Calculated properties

[DFT-r2SCAN] rhombohedral Ga8P7As (R3, no. 146), neutral gallium vacancy (site 4 of 4), 32-atom host supercell, chemical potentials taken from the elemental phases: defect formation energy = 3.11 eV
[SevenNet-l3i5 (machine-learned potential)] tetragonal WPd5Cu4 (P4/mmm, no. 123), neutral copper vacancy (site 2 of 2), 40-atom host supercell, chemical potentials taken from the elemental phases: defect formation energy = 1.20 eV
[MACE-MPA-0 (machine-learned potential)] monoclinic Au5In (P2/m, no. 10), neutral gold vacancy (site 2 of 3), 36-atom supercell, Au-rich conditions: defect formation energy = 0.27 eV
[DFT-PBEsol] Sr4PdZn3 (Pmm2), neutral Zn vacancy (site 1 of 3), 32-atom cell, from the pure elements: defect formation energy = 0.72 eV